{"formula": "Al₇BN₈", "sg": "Cm", "case": "Fe on the Al site, an ordered alloy, on the 4b site with 4 N neighbours at a mean 1.90 Å", "xc": "r2SCAN with HSE06 band edges", "remark": "less sure for a partly filled d or f shell; a charge may not be stable; the host's gap may be too narrow; this method missed its lab check", "(2+/+) defect level above the top of the valence band [eV]": 1.02, "(2+/+) defect level below the bottom of the conduction band [eV]": 4.06, "(+/0) defect level above the top of the valence band [eV]": 1.08, "(+/0) defect level below the bottom of the conduction band [eV]": 4.01}
{"formula": "ruthenium interstitial in amorphous TiSi₂O₆", "case": "mean over cells' lowest sites", "xc": "r2SCAN+rVV10 on r2SCAN geometries", "remark": "not checked against measurements; a learned potential made the glass", "(3+/2+) defect level above the top of the valence band [eV]": 0.82, "(0/-) defect level above the top of the valence band [eV]": 3.73}